With PBE, we obtain for Ag1 Gd1 S2 in R3m, rhombohedral a net moment of 1.75 μB per atom. Calculations on L10 MnGa in P4/mmm with PBEsol yield a net moment of 1.26 μB per atom.